First-principles data

Calculations on a freestanding Al₂O₃ thin film with (100) surfaces and 6 cation layers derived from the bulk θ structure (C2/m) (indexed with a = 11.8 Å, b = 2.9 Å, c = 5.6 Å, (2×1) slab, each surface with 2 adsorbed HF per 33 Å²) with r2SCAN+rVV10 (remark: the same calculation in HSE06 missed its lab check; sensitive to the arrangement of H; the k-mesh can miss a band edge) yield an ionization energy from the bulk VBM averaged over both surfaces of 7.09 eV.

With rev-vdW-DF2, we obtain for the surface reaction cyclo[CCHCH(O)CHCH](ads) → cyclo[CCCH(O)CHCH](ads) + H(ads) on Ru(101̄1) (remark: not checked against measurements) an energy change of the surface reaction, each species adsorbed on its own of 0.25 eV.

With HSE06 ΔSCF on r2SCAN geometries, we obtain for N on S's site next to interstitial H in 2H-MoS2 (P63/mmc) (2H polytype, at the measured lattice, charge 0, atom: S with 3 Mo at 2.40 to 2.42 Å, 3.2 Å from the defect) (remark: such values missed their lab check, which had only other elements) a S 2p core-level shift (CLS) referenced to the ideal bulk crystal of -0.06 eV.

With HSE06 on r2SCAN geometries, we obtain for F-43m SiGe containing 7.3×10²⁰ cm⁻³ of Tl_Ge defects (3.12% of Ge sites) (periodically doped ordered alloy, neutral impurities, r2SCAN cell parameters from before doping, excluding SOC) (remark: not checked against measurements) a rigid-band E_V − E_F of the undoped host at the same hole density of 0.291 eV and a rigid-band density of states at the Fermi level of the undoped host at the same hole concentration of 4e+21 per eV per cm³.

With binary-encounter-Bethe (BEB) theory on Hartree-Fock orbitals with an ωB97M-V threshold, we obtain for gaseous TaFCl3 (name: trichlorofluorotantalum) (remark: not checked against measurements; Hartree-Fock's electronic state may differ from DFT's) a k_ion (Maxwellian electrons, k_BT = 2 eV) of 2.8e-16 m³/s, a k_ion (Maxwellian electrons, k_BT = 3 eV) of 2.2e-15 m³/s, a k_ion (Maxwellian electrons, k_BT = 5 eV) of 1.5e-14 m³/s and a k_ion (Maxwellian electrons, k_BT = 10 eV) of 8.6e-14 m³/s.

With r2SCAN + Kubo-Greenwood on PBEsol geometries, we obtain for a random distribution of Al on the Ni sublattice of Ni₂Al₃ (P3̄m1) (12.0 defects per 100 lattice sites, i.e. 30% of the Ni sublattice, static lattice, directionally averaged) (remark: not checked against measurements; many defects may have changed form on relaxing) a ρ_res of 80.8 micro-ohm cm and a ratio of residual resistivity ρ_0 to defect content of 6.7 μΩ cm per % of sites.

With DFT (LDA), we obtain for Ca and Si co-doped wurtzite AlN (16.7% and 16.7% of cation sites, respectively) ((0001) film, -2% biaxial strain, one Al₃₂Ca₈Si₈N₄₈ SQS) (remark: not checked against measurements) a low-frequency dielectric constant for E ⊥ c, clamped cell of 9.19 and a static dielectric constant along c at fixed strain of 10.95.

With RPBE//r2SCAN+rVV10, we obtain for the etch step (*Ge)2(*GeF)SiF → the surface without it + SiF2(g) (SiF2 leaving, with its neighbour's F; Ge in place of three of the site's Si neighbours) on Si(100)-(2×1), with one F on each dimer atom (1.18 nm² cell) (remark: r2SCAN+rVV10 missed its lab check on barriers; for the first to leave a perfect terrace; the products lie above the transition state; the saddle covers only part of the step) an E_act of 2.29 eV and an overall activation energy with desorption included, taken as the largest climb from any state to a later one of 2.29 eV.